bare Cu(111), O atom (bonded to C and Si; one of 3 alike) of intact adsorbed (3-aminopropyl)triethoxysilane, coverage 0.67 per nm²
functional: RPBE ΔSCF on r2SCAN+rVV10 geometries
remark: its lab check passed, but had no case like this; the hole is probably overscreened in this small cell
O 1s BE (vs. E<sub>F</sub>, one-point calibration to experiment): 532.23 eV

am-In<sub>2</sub>O<sub>3</sub>, O atom (neighbours In at 2.15 Å (which has 5 O), In at 2.16 Å (6 O), In at 2.25 Å (4 O), In at 2.34 Å (5 O); 2.33 Å from the defect) at an O vacancy (charge 0; the missing O was bonded to 4 In; nearest metals In at 1.7 Å, In at 2.2 Å, In at 2.3 Å, In at 2.6 Å and In at 3.8 Å), spectral broadening 1 eV, measured ZnO peak used as the energy calibration standard
functional: r2SCAN with a full core hole
remark: such values missed their lab check; a learned potential made the glass; it may ionize in a larger cell; includes a lasting rearrangement of the glass
O K-edge absorption threshold (taken at a cross-section of 0.25 Mb): 531.07 eV
normalized first moment of the O K-edge XAS spectrum over 528–548 eV: 537.87 eV
photon energy of the 1st of 3 absorption maxima at the oxygen K edge: 533.7 eV
hν at the 2nd of 3 O K-edge absorption maxima: 537.1 eV
O K-edge absorption peak energy (3rd of 3 peaks): 539.4 eV

the reaction Al(CH3)2* + CuI* → Al(CH3)2I* + Cu* on Al/Cu-terminated θ-CuAl2(101)
functional: harmonic transition-state theory on rev-vdW-DF2
remark: this method missed its lab check on barriers; an adsorbate has partly split
common logarithm of the rate constant of the back reaction in s⁻¹ per site, at 300 °C and unit coverages: 10.4

H-covered Ru(0001) (θ = 1 ML, fcc sites), N atom (in a molecule with no bond to the surface; bonded to 2 C and Si) of intact adsorbed SiMe3(NMe2), adsorption density 0.99 nm⁻²
functional: RPBE ΔSCF on r2SCAN+rVV10 geometries
remark: its lab check passed, but had no case like this; the hole is probably overscreened in this small cell
N 1s BE (vs. E<sub>F</sub>, one-point calibration to experiment): 397.91 eV

zircon-type HfSiO<sub>4</sub>, defect pair of Al on the Si site and a Si antisite on the Hf site (Al<sub>Si</sub>–Si<sub>Hf</sub>), charge -1, atom: O with 1 Al at 1.74 Å and 2 Hf at 2.03 to 2.20 Å, 1.7 Å from the defect
functional: r²SCAN
ground-state q<sub>Bader</sub>(O): -1.42 e
O Bader charge variation ΔQ with respect to the perfect lattice: 0.06 e

P atom inserted into amorphous TiB<sub>2</sub>, initially placed in the largest voids and relaxed, averaged over sites
functional: r²SCAN
remark: not checked against measurements; a learned potential made the glass; the glass settled further at some sites; an estimate, as the glass settled further at some sites
dissolution energy relative to bulk P: -0.13 eV

RuF5(ads) → RuF4(ads) + F(ads) on Al-terminated RuAl(100), CH3-precovered at 5.6 nm⁻², 1.07 nm² cell
functional: RPBE//rev-vdW-DF2
remark: the layer rearranges into a higher form than its reference, and a lower one may exist
forward activation barrier from the adsorbed reactant: 0.54 eV
reverse activation barrier from the separately adsorbed products: 2.03 eV
transition-state energy relative to that on the clean surface, both referenced to the gas phase: 2.28 eV

4H-SiC, defect pair of Ge on the Si site and N on the C site (Ge<sub>Si</sub>–N<sub>C</sub>), 4H polytype, charge +1, on the Si site with 4 C at 1.89 to 1.90 Å and the C site with 4 Si at 1.88 to 1.90 Å, atom: Ge with 3 C at 1.93 Å and 1 N at 2.03 Å, part of the defect
functional: PBEsol ΔSCF on r2SCAN geometries
remark: such values missed their lab check
Ge 2p core-level shift with respect to Ge_Si in the 0 charge state: 0.96 eV